Formula & Space group & System & Method & ΔH$_{sol}$(Ag on Ge site) [eV] & Solution energy of Ag on the Ge site at saturation [eV] & Volume change per Ag atom substituting for Ge [Å3] \\
\hline
Ti4GeSi3 & P21/m & dilute Ag solute & r2SCAN meta-GGA & 2.14 & 2.14 & 5.8 \\